Simulation summary

VASP (HSE06 on PBE+U geometries) predicts that Ga20In16N36:Hg (thickness 1000 nm, background doping 3e16 cm⁻³) has an open-circuit voltage of 1.41 V.